First-principles data

[HSE06] 4H-SiC (P63mc), interstitial Ti, 4H polytype, charge 0, spin 1, about Cs symmetry, nucleus: C with 4 Si at 1.88 to 1.89 Å, 4.99 Å from the atom with the most spin, mean of 2 alike (remark: the ground state is unsure): A_iso(¹³C) = 7.19 MHz, b(¹³C) (where A∥ = a + 2b) = 0.33 MHz, net spin within the atom's Voronoi cell = 0.006 electrons, s-orbital spin population in the atom's PAW sphere = 0.002 electrons, p-orbital spin population in the atom's PAW sphere = 0.003 electrons